Calculated properties

## La<sub>2</sub>Pt<sub>4</sub>AlGe<sub>3</sub> (space group #115), Y<sub>La</sub> defect, 1 out of 8
HISS results
remark: doubtful: the cells may differ in a second way, such as a distortion that only some of them made, so their differences needn't come from the stated change
density of states within about 0.4 eV of the Fermi level: 0.349 states/eV per atom

## W<sub>3</sub>MoSe<sub>3</sub>Te<sub>5</sub> (space group #8), Ta<sub>W</sub> defect (site 2 of 3), 1 out of 6
HSE results
remark: doubtful
net spin moment of the cell: 0.000 μB
largest spin moment on one atom: 0.000 μB

## Y4PdAg2Ga (space group R-3m)
PET-OMAD-S (machine-learned potential) results
energy of formation: -0.56 eV/atom

## HfZr<sub>2</sub>S<sub>4</sub>Se<sub>2</sub> (space group #164), S<sub>Se</sub><sup>0</sup> defect, 36-atom simulation cell, with respect to the elemental phases
mBEEF results
remark: doubtful: it includes the strain energy of another functional's geometry
defect formation energy: -0.49 eV

## Rh<sub>3</sub>GeBi<sub>2</sub>(100) slab (space group #36), film thickness 5.8 Å
rev-vdW-DF2 results
density of states within about 0.2 eV of the Fermi level: 0.738 states/eV per atom

## Hf<sub>2</sub>MnIr(110) slab (space group #123), film thickness 4.5 Å
PBEsol+SOC results
work function: 4.03 eV

## RbFeO<sub>6</sub>I (space group #149)
r²SCAN+rVV10 results
remark: doubtful
mean electron mass: 6.48 m_e

## SrGeV<sub>2</sub>O<sub>8</sub>(100) slab (space group #12), film thickness 12.6 Å
GGA-PBEsol results
ionization energy: 6.41 eV

## Ba4CuAu2Zn (space group Cm)
GGA-PBEsol results
volume: 32.5 Å³/atom

## Nb<sub>2</sub>PtSi<sub>2</sub> (space group #127), Co<sub>Pt</sub> defect, 1 out of 6
MACE-MPA-0 (machine-learned potential) results
substitution energy: 0.57 eV

## Ti<sub>6</sub>Al<sub>2</sub>C (space group #225)
SevenNet-l3i5 (machine-learned potential) results
bulk modulus: 120 GPa

## MnAl12 (space group Im-3), Pb substituting for Al, 1 in 24
optPBE-vdW results
remark: doubtful: it includes the strain energy of another functional's geometry
substitution energy: 1.60 eV

## In<sub>4</sub>GaAs<sub>4</sub>Sb(010) slab (space group #44), film thickness 8.6 Å
r²SCAN results
computed smallest direct gap: 0.877 eV

## Nb<sub>3</sub>As<sub>2</sub>P (space group #44)
r²SCAN results
density of states within about 0.4 eV of the Fermi level: 0.244 states/eV per atom

## Mo<sub>2</sub>IrRh (space group #25), Va<sub>Rh</sub><sup>0</sup> defect, 32-atom simulation cell, with respect to the elemental phases
PET-OMat-S (machine-learned potential) results
defect formation energy: 3.04 eV

## AuZn<sub>5</sub>(100) slab (space group #11), film thickness 7.7 Å
GGA-PBEsol results
surface energy: 1.17 J/m2